First-principles data

Compound; Space group; Case; Theory; Remark; Result
CuPt-ordered InGaP2; R3m; +0.5% uniaxial strain along [0001]; PW91; -; "hole mass (harmonic mean over directions) 0.130 m_e; energy relative to the unstrained cell 0.222 meV/atom; uniaxial stress, positive in tension 0.617 GPa"
Br6CsPb2Rb; No. 123; -; PBE+D3(BJ); -; hole mass (harmonic mean over directions) 0.141 m_e
mullite-type Al4Bi2O9; -; -; r2SCAN; -; hole mass (harmonic mean over directions) 1.897 m_e
CsO3Cl; Pmn21; -; LDA; doubtful; hole mass (harmonic mean over directions) 2.696 m_e
BiHf2KO6; No. 121; -; LAK; -; hole mass (harmonic mean over directions) 1.612 m_e
HfO8Ti3; No. 8; -; GFN1-xTB (tight binding); doubtful; hole mass (harmonic mean over directions) 3.286 m_e
LiLaW2Se8; I-4; -; r2SCAN; -; hole mass (harmonic mean over directions) 1.023 m_e
As2PbSn; No. 160; -; r2SCAN+D3(BJ); -; hole mass (harmonic mean over directions) 0.391 m_e
GeMg4O8Si; No. 156; +0.8% uniaxial deformation along [0001]; rev-vdW-DF2; -; hole mass (harmonic mean over directions) 2.833 m_e
Hf2N2O; No. 63; constrained to the Ti2N2O lattice; optB86b-vdW; -; hole mass (harmonic mean over directions) 0.473 m_e
As3Ga5InP3; No. 8; ε_biax = -2.25% in the (001) plane; PBEsol; -; "hole mass (harmonic mean over directions) 0.176 m_e; energy relative to the unstrained cell 10.35 meV/atom; mean in-plane stress, positive in tension -3.323 GPa"
AlGaIn2O6; No. 187; +1.5% shear deformation between [0001] and [11-20]; PW91; doubtful; hole mass (harmonic mean over directions) 1.797 m_e
GeO2Pb; No. 8; constrained to the SnGeO2 lattice; rev-vdW-DF2; doubtful; hole mass (harmonic mean over directions) 2.056 m_e
La2YLuO6; P3m1; -2.25% biaxial strain in the (0001) plane, other dimensions held; PBE; doubtful; hole mass (harmonic mean over directions) 1.280 m_e
Ge2Sc2Te5; No. 164; -; rev-vdW-DF2; -; hole mass (harmonic mean over directions) 0.647 m_e
LaLuO3; No. 12; -1% uniaxial deformation along [100]; PBEsol; -; "hole mass (harmonic mean over directions) 2.215 m_e; energy relative to the unstrained cell 0.567 meV/atom; uniaxial stress, positive in tension -1.157 GPa"
Na2MgC2O6; R-3; at 7.5 GPa; PBEsol; doubtful; hole mass (harmonic mean over directions) 5.805 m_e
InN7Sc6; No. 12; -; PBEsol; -; "hole mass (harmonic mean over directions) 0.457 m_e; shear modulus (Hill average) 148.2 GPa; Young's modulus (Hill average) 359.2 GPa"
KLiTe; No. 129; (001)-plane biaxial strain: +3%, cell clamped out of plane; r2SCAN+D3(BJ); doubtful; hole mass (harmonic mean over directions) 0.722 m_e
La3ScO6; Cm; on the lattice of La3YO6; r2SCAN; doubtful; hole mass (harmonic mean over directions) 3.161 m_e
SnTeO4; Cmmm; -; PBEsol; -; hole mass (harmonic mean over directions) 0.616 m_e
Hf3N4; Fd-3m; -; LDA; -; hole mass (harmonic mean over directions) 0.637 m_e
AlO6ScY2; No. 123; -; LAK; doubtful; hole mass (harmonic mean over directions) 0.737 m_e
CdS4Y2 thiospinel; -; P = 1.5 GPa; r2SCAN; -; hole mass (harmonic mean over directions) 0.560 m_e